Computed values

HSE06 (relaxed in HSE06) run on single N-for-O substitution in amorphous-phase InGaZnO4, O site, d(Ga–O) = 1.83, 1.85 Å and d(Zn–O) = 1.96 Å in the defect-free cell (remark: a learned potential made the glass; not checked against measurements, and a related check on crystals missed; one site in one model) finished: (+/0) charge transition level below the CBM = 1.38 eV, (0/-) charge transition level below the CBM = 0.58 eV, (+/-) charge transition level above the VBM = 1.65 eV, (+/0) charge transition level above the VBM = 1.25 eV, (0/-) charge transition level above the VBM = 2.05 eV